[r2SCAN+rVV10] monoclinic Cd2ZnTe3 (space group Cc): elastic constant (C44) = 14.7 GPa, elastic constant (C55) = 14.4 GPa, elastic constant (C66) = 18.9 GPa, elastic constant (C15) = 6.5 GPa, elastic constant (C25) = -6.0 GPa, elastic constant (C35) = 0.2 GPa
[r2SCAN+U] monoclinic CaMnF5 (space group C2/c): elastic constant (C11) = 166 GPa, elastic constant (C12) = 26.0 GPa, elastic constant (C13) = 54.1 GPa, elastic constant (C22) = 137 GPa, elastic constant (C23) = 63.6 GPa, elastic constant (C33) = 93.3 GPa
[r2SCAN meta-GGA] Zr2CoGa8 (space group P4/mmm): elastic constant (C11) = 190 GPa, elastic constant (C12) = 66.2 GPa, elastic constant (C13) = 75.5 GPa, elastic constant (C33) = 197 GPa, elastic constant (C44) = 46.8 GPa, elastic constant (C66) = 50.3 GPa
[r2SCAN meta-GGA] monoclinic rubidium hydroxide (RbOH) (space group P2_1/m): elastic constant (C44) = 3.4 GPa, elastic constant (C55) = 7.2 GPa, elastic constant (C66) = 21.3 GPa, elastic constant (C15) = -0.3 GPa, elastic constant (C25) = -2.4 GPa, elastic constant (C35) = 0.1 GPa